Simulation summary

Within HSE, AlAs$_{2}$Ga$_{4}$P$_{3}$ [R3m] (+3% equibiaxial strain in (10$\bar{1}$0), other strain components zero) is found to have a calculated band-gap energy of 1.62 eV. Within PET-OMat-S (machine-learned potential), KCdSb [P63/mmc] (remark: without LO-TO splitting) is found to have a maximum zone-center phonon frequency (no LO-TO splitting) of 157 cm-1. Within GGA-PBEsol, TaW$_{5}$ [P$\bar{3}$m1] is found to have an out-of-plane (c-axis) ρλ product of 9.306 10⁻¹⁶ Ω m². Within HSE, CuNiTe [F$\bar{4}$3m] (external pressure of 15 GPa) is found to have an atomic volume of 14.8 Å³/atom. Mn$_{3}$Nb$_{2}$V [P4/mmm] was studied in r2SCAN+rVV10, where its DOS near E$_{F}$ (about ±0.2 eV) equals 0.295 states/eV per atom. Ca$_{6}$OSi$_{2}$ [Fm$\bar{3}$m] was studied in r2SCANh, where its calculated minimum direct energy gap equals 0.945 eV. AuMgPd$_{2}$ [P4/mmm] was studied in PET-OMat-S (machine-learned potential), where its min. optical phonon freq. at Γ (imag. as negative) equals 101.5 cm-1. Within GGA-PBEsol, LaPdNiZn [R3m] is found to have a K$_{0}$ of 88 GPa. Within GGA-PBEsol, Be$_{3}$RuTi$_{4}$ [Im$\bar{3}$m] is found to have a DOS near E$_{F}$ (about ±0.4 eV) of 0.510 states/eV per atom, a Voigt–Reuss–Hill shear modulus of 84.33 GPa, a modulus of elasticity (Hill average) of 213.9 GPa, a maximum zone-centre vibrational frequency of the computational cell of 499.8 cm-1, a ΔE$_{mix}$ vs. Pm$\bar{3}$m BeTi and Pm$\bar{3}$m RuTi of 43.24 meV/atom and a Poisson's ratio ν$_{H}$ in the Hill approximation of 0.268. Within MACE-MPA-0 (machine-learned potential), Ca2CdSnN [P4/mmm] is found to have a min. optical phonon freq. at Γ (imag. as negative) of 19.07 cm-1. Within RPA@PBEsol, Cr$_{5}$W [C2/m] (remark: doubtful: it includes the strain energy of another functional's geometry) is found to have a formation energy per atom of 0.07 eV/atom. Within DFT-LDA, Mn3PtAs [P-4m2] is found to have a net magnetic moment μ of 0.00 μ_B/atom. Within r²SCAN, HfO2 [P42/nmc] (+1% uniaxial strain along [110]) is found to have a mean transverse normal strain of -0.198 %. GeN$_{2}$Na$_{2}$ [I4/mmm] (+0.75% isotropic strain within the (100) plane) was studied in GGA-PBEsol (remark: without LO-TO splitting), where its maximum zone-center phonon frequency (no LO-TO splitting) equals 948 cm-1. Within r²SCAN, AuRh$_{3}$ [P$\bar{6}$m2] is found to have a DOS near E$_{F}$ (about ±0.2 eV) of 1.634 states/eV per atom, an average electron speed at the Fermi level of 2.967 10⁵ m/s, a polarization-averaged intraband plasma energy of 5.954 eV, a ħω_p,ab of 6.273 eV, a Drude ħω_p (c-axis component) of 5.258 eV and a direction-averaged resistivity scaling figure of merit (ρ$_{0λ}$) of 5.414 10⁻¹⁶ Ω m². Within DFT-LDA, C$_{2}$GeSi$_{5}$ [I$\bar{4}$] is found to have a calculated band-gap energy of 0.53 eV. Hf$_{3}$N$_{4}$Ti [Pmm2] was studied in rev-vdW-DF2, where its DOS near E$_{F}$ (about ±0.2 eV) equals 0.291 states/eV per atom. Within DFT-LDA, half-Heusler TiIrSb [F-43m] is found to have a directionally averaged hole effective mass (harmonic mean) of 0.569 m0. Within HSE, GaNiPt$_{2}$ [P4/mmm] (remark: doubtful: the run may have ended in a false, metastable or unconverged electronic or spin state) is found to have a formation energy per atom of -0.64 eV/atom. Within WC, F$_{6}$NbV [I4/mmm] (+4.5% equibiaxial strain in (001), other strain components zero) is found to have a calculated band-gap energy of 0.00 eV. Within HSE12, half-Heusler MgPtSn (remark: without LO-TO splitting) is found to have a maximum zone-center phonon frequency (no LO-TO splitting) of 242 cm-1. Se$_{2}$Si [C2/c] was studied in HSE06+D3, where its calculated band-gap energy equals 2.94 eV. Experiment gives Se2Si (phase not stated) a band gap of 2.4 eV. GeNa$_{2}$PbS$_{4}$ [I$\bar{4}$2m] was studied in HSE, where its atomic volume equals 24.4 Å³/atom. As$_{4}$MoTaW$_{2}$ [Pmm2] (constrained to the TaW$_{2}$MoP$_{4}$ lattice) was studied in HSE, where its DOS near E$_{F}$ (about ±0.2 eV) equals 0.372 states/eV per atom. Within GGA-PBEsol, Sc$_{6}$SiSn$_{2}$Te$_{3}$ [C2/m] (remark: doubtful: it relaxed to a cell whose proportions differ from the given one's by over 8%) is found to have a v$_{L}$ (polycrystal) of 4.583 km/s, a transverse sound velocity v$_{t}$ of the polycrystalline aggregate of 2.498 km/s and a Debye temperature Θ$_{D}$ from the average sound velocity of 288.2 K. Within HSE, CsFH$_{2}$Sr [P4/mmm] (+3% equibiaxial strain in (001), other strain components zero) is found to have a calculated minimum direct energy gap of 3.846 eV. Within AM05, pyrite-type MgO$_{2}$ (uniaxial strain ε = -3% along [001]) is found to have a min. optical phonon freq. at Γ (imag. as negative) of 215.3 cm-1. Within r²SCAN, F$_{2}$GeSr$_{2}$Te$_{2}$ [P$\bar{4}$m2] is found to have a min. optical phonon freq. at Γ (imag. as negative) of 34.45 cm-1. BaCo$_{3}$O$_{5}$Sr [Amm2] was studied in GGA-PBEsol, where its K$_{0}$ equals 115 GPa. Within PET-OMat-S+D3(BJ) (machine-learned potential), AlHSnSr [P3m1] (remark: without LO-TO splitting) is found to have a maximum zone-center phonon frequency (no LO-TO splitting) of 1309 cm-1. Within r²SCAN, N$_{2}$OTiZr [C2/m] is found to have a formation energy per atom of -2.26 eV/atom. Within GGA-PBEsol, HfTa$_{5}$Ti$_{2}$ [I4/mmm] (remark: without LO-TO splitting) is found to have a maximum zone-center phonon frequency (no LO-TO splitting) of 208 cm-1.